crystal, space group, system, method, density of states within about 0.4 eV of the Fermi energy [states/eV per atom]
TiNb2AlC2, P63/mmc, constrained to the TiMo2AlC2 lattice, r2SCAN+SOC, 0.249
SnGe12C3, Pm, -, DFT (LDA), 0.132